DFT results

Sn3Pd12W (P4/mmm, tetragonal), neutral point defect W(Pd) (site 1 of 5), calculated in a cell of 32 atoms
functional: DFT-HSE06
density of states within about 0.4 eV of the Fermi level: 0.364 states/eV per atom

Pd6Ge2S (P-62m, hexagonal), point defect Mn(Pd) (4-fold site), 16.7% Mn substitution
functional: DFT-r2SCAN
density of states within about 0.4 eV of the Fermi level: 0.347 states/eV per atom
spin polarisation near the Fermi level: 2.77 %
net spin moment of the cell: 2.415 μB
largest spin moment on one atom: 2.934 μB

ordered PtSe1.2Te0.8 (P-1, triclinic), point defect As(Se) (site 2 of 3), 1 of 12 replaced
functional: r2SCAN+rVV10
density of states within about 0.4 eV of the Fermi level: 0.289 states/eV per atom

Sn2Si6C5Ge3 (Pm, monoclinic), neutral point defect V(Ge) (site 3 of 3), calculated in a cell of 32 atoms
functional: DFT-HSE06
density of states within about 0.4 eV of the Fermi level: 0.110 states/eV per atom

Au4Ga3Sn3 (P3m1), neutral Au-on-Sn antisite (site 1 of 3), 40-atom cell
functional: DFT-HSE06
density of states within about 0.4 eV of the Fermi level: 0.316 states/eV per atom

Y2Pd6Sb3 (P31m), Ge substituting for Sb, 1 in 9
functional: DFT-HSE06
density of states within about 0.4 eV of the Fermi level: 0.345 states/eV per atom

Ca4CuSe5 (Immm)
functional: TASK
density of states within about 0.4 eV of the Fermi level: 0.408 states/eV per atom

ordered Y4Ge2.5Sn0.5 (I-4, tetragonal), neutral point defect Sn(Ge) (site 1 of 2), calculated in a cell of 28 atoms
functional: r2SCAN+SOC
density of states within about 0.4 eV of the Fermi level: 0.387 states/eV per atom

ordered Ta0.5Nb0.5Mo (P4/mmm, tetragonal), point defect W(Mo), 12.5% W substitution
functional: DFT-r2SCAN
density of states within about 0.4 eV of the Fermi level: 0.728 states/eV per atom

Pd5AuIn3 (P63/mcm), neutral Pd vacancy (11-fold site), 36-atom cell
functional: DFT-r2SCAN
density of states within about 0.4 eV of the Fermi level: 0.340 states/eV per atom

PdIrHfSc (F-43m, cubic)
functional: r2SCAN+D3(BJ)
density of states within about 0.4 eV of the Fermi level: 0.595 states/eV per atom

Os2GdSi2 (I4/mmm, tetragonal), point defect Fe(Os), 1 of 10 replaced
functional: DFT-HSE06
density of states within about 0.4 eV of the Fermi level: 0.349 states/eV per atom
spin polarisation near the Fermi level: -4.45 %
net spin moment of the cell: 37.8 μB
largest spin moment on one atom: 7.115 μB